Computed values

Compound, System, Functional, Remark, Mean effective coordination number of Sr, Mean bond length of Sr [Å], Mean Bader charge of Sr [e], Shortest distance from Sr to O vacancy [Å], Mean change in the bond vectors far from the dopants [Å]
a free-standing (101) film of 6 cation layers cut from tetragonal (P42/nmc) ZrO2, "indexed on a 3.6 × 3.6 × 5.2 Å cell, bare, doped with 1 Sr for Zr and 1 O vacancy per 45 Å² cell, dopants in the middle layers", r²SCAN+rVV10, not checked against measurements; the doped film is only metastable, 7.9, 2.480, 1.60, 4.11, 0.15